Simulation summary

rhombohedral Ru-Rh compound Ru5Rh7 [R3m] by DFT (r2SCAN) → calculated energy band gap 0.0 eV
orthorhombic Sr-Zn-Sn compound Sr3Zn2Sn2 [Immm] by DFT (r2SCAN) → calculated energy band gap 0.0 eV
Nd6Dy9H4O15F11 [Cm], start: r²SCAN by GW (G₀W₀@r2SCAN) (remark: 4f levels left out) → calculated energy band gap 6.4 eV
monoclinic Al5O6(AsO4) [P2/m] by G0W0 with spin-orbit coupling → calculated energy band gap 7.0 eV
monoclinic NaMnZnIn14As16 [C2] by DFT (r2SCAN) → calculated energy band gap 0.0 eV
rhombohedral CaMg4S5 (calcium magnesium sulfide) [R3m] by HSE06+D3 → calculated energy band gap 3.6 eV
monoclinic PtTe5 (platinum telluride) [P2/m] by hybrid DFT (HSE06) → calculated energy band gap 0.0 eV
monoclinic Mg3WO6 (magnesium tungsten oxide) [P21/c] by r2SCANh → calculated energy band gap 4.5 eV